compound & system & theory & TS bond length of the Co–C bond that is cleaved [angstrom] & lower bound on the imaginary frequency of the transition state [cm-1] \\
\hline
Au(111) clean surface & reaction CoCp(CO)2 → Co(C5H5)(CO)* + CO* (dissociative adsorption), 1.16 nm² cell & r2SCAN+rVV10 & 2.66 & 130 \\